Nb6AgHg3 (space group Amm2) / DFT-PBEsol / Debye temperature ΘD from the average sound velocity 262.0 K